G0W0 with the Wannier-Mott model (from r²SCAN) gives c-boron phosphide (remark: with the binding by the Wannier-Mott model) a lowest direct excitonic transition energy from G₀W₀ and the Bethe–Salpeter equation of 4.49 eV.
G0W0 with the Bethe-Salpeter equation (from r²SCAN) gives triclinic C16H20B2N2 (P-1) a lowest direct excitonic transition energy from G₀W₀ and the Bethe–Salpeter equation of 3.28 eV and a theoretical Eb of the optical-gap exciton of 0.80 eV.
G0W0 with the Bethe-Salpeter equation (from r²SCAN) gives orthorhombic chromium trioxide (Pnma) a lowest direct excitonic transition energy from G₀W₀ and the Bethe–Salpeter equation of 2.35 eV and a first singlet exciton binding energy using G0W0 levels of 1.58 eV.
G0W0 with the Bethe-Salpeter equation (from r²SCAN) predicts that Rb4Au3Br (P4/mmm) has a lowest direct excitonic transition energy from G₀W₀ and the Bethe–Salpeter equation of 3.12 eV and a theoretical Eb of the optical-gap exciton of 0.35 eV.